| Crystal | Space group | Functional | Remark | Formation energy [eV per atom] |
|---|---|---|---|---|
| AuLi | Pmma | PET-MAD-S 1.6 (machine-learned potential) | doubtful | -0.54 |
| Co4Ni2Pt3 | C2/m | PET-OMat-S (machine-learned potential) | - | -0.01 |
| tetragonal AuAlS$_{2}$ | I$\bar{4}$2d | DFT-LDA | - | -0.70 |
| rhombohedral ordered InP$_{0.25}$Sb$_{0.75}$ | R3m | GGA-PBEsol | - | -0.07 |
| orthorhombic La$_{2}$NiGa | Amm2 | vdW-DF-cx | doubtful: it includes the strain energy of another functional's geometry | -0.43 |
| monoclinic Mg$_{2}$BN$_{2}$Br | C2/c | GGA-PBEsol | - | -1.17 |
| orthorhombic CsRbInBr$_{5}$ | Pmmm | SevenNet-l3i5 (machine-learned potential) | - | -1.43 |
| rhombohedral In$_{3}$Al$_{2}$Sb$_{3}$As$_{2}$ | R3m | r2SCAN meta-GGA | - | -0.29 |
| tetragonal Ti$_{4}$Mo | I4/m | GGA-PBEsol | - | -0.05 |
| tetragonal BaSr$_{2}$Mg | P4mm | HSE06 hybrid DFT | doubtful: it includes the strain energy of another functional's geometry | -0.02 |
| monoclinic TaW$_{2}$MoP$_{4}$ | C2 | MS-B86bl | doubtful: it includes the strain energy of another functional's geometry | -0.54 |
| tetragonal VPd | P4/mmm | RPA@r²SCAN | - | -0.26 |